Calculated properties

Compound & Space group & Case & Method & Volume [Å³ per atom] \\
\hline
CaVS3 & P4mm & spins alternating (110) planes & DFT-PBE & 22.9 \\